[r2SCAN] InAs (F-43m) with 6.25% of the As atoms replaced by Te (1.1×10²¹ cm⁻³), periodically arranged neutral dopants, cell fixed to the undoped r2SCAN+rVV10 one (remark: not checked against measurements): spin-orbit correction to the Fermi energy measured from the conduction band minimum of the undoped host with rigid bands at the same electron density = -0.004 eV
[r2SCAN] Si (Fd-3m) with As on 1.56% of the Si sites (7.7×10²⁰ cm⁻³), periodic array of neutral dopants, at the undoped r2SCAN lattice (remark: not checked against measurements): spin-orbit correction to the Fermi energy measured from the conduction band minimum of the undoped host with rigid bands at the same electron density = 0.000 eV
[r2SCAN] Si3Ge in the P-4m2 structure with 6.25% substitution of Ge by In (7.5×10²⁰ cm⁻³), atomically ordered alloy, neutral dopants on a regular lattice, r2SCAN cell of the dopant-free crystal (remark: not checked against measurements): change in the hole Fermi energy due to spin-orbit coupling (measured down from the valence band edge, rigid-band undoped host, same hole count) = 0.036 eV
[r2SCAN] heavily Sb-doped ZnO (P6₃mc) at a doping level of 8.8×10²⁰ cm⁻³ (2.08% of Zn replaced), ordered doping, neutral 3m-symmetry centers, lattice parameters constrained to those of the undoped r2SCAN crystal (remark: not checked against measurements; another form is close in energy, and other methods may prefer it): spin-orbit correction to the Fermi energy measured from the conduction band minimum of the undoped host with rigid bands at the same electron density = 0.000 eV
[r²SCAN on r²SCAN+rVV10 geometries] Nb-substituted 2H-MoSe2 (P63/mmc, 2% of Mo replaced, N_Nb = 3.2×10²⁰ cm⁻³), bulk layered phase, periodic dopants (q = 0), cell fixed to the undoped r2SCAN+rVV10 lattice (remark: not checked against measurements): change in the hole Fermi energy due to spin-orbit coupling (measured down from the valence band edge, rigid-band undoped host, same hole count) = 0.001 eV
[r2SCAN] 4H-SiC (P63mc) with Al on 1.56% of the Si sites (7.6×10²⁰ cm⁻³), periodic array of neutral dopants, site beside 4 C (hexagonal), at the undoped r2SCAN lattice, site symmetry 3m (remark: not checked against measurements; another form is close in energy, and other methods may prefer it): change in the hole Fermi energy due to spin-orbit coupling (measured down from the valence band edge, rigid-band undoped host, same hole count) = 0.004 eV
[r2SCAN] substitutional Ge_(1−x)In_x (Fd-3m, x = 3.12%, [In] = 1.4×10²¹ cm⁻³), periodic array of neutral dopants, at the undoped r2SCAN lattice, conduction band edge taken at L (remark: not checked against measurements): change in the hole Fermi energy due to spin-orbit coupling (measured down from the valence band edge, rigid-band undoped host, same hole count) = 0.092 eV
[r²SCAN on r²SCAN+rVV10 geometries] Ta-substituted 2H-MoSe2 (P63/mmc, 3.12% of Mo replaced, N_Ta = 5.0×10²⁰ cm⁻³), bulk layered phase, periodic dopants (q = 0), cell fixed to the undoped r2SCAN+rVV10 lattice (remark: not checked against measurements): change in the hole Fermi energy due to spin-orbit coupling (measured down from the valence band edge, rigid-band undoped host, same hole count) = 0.002 eV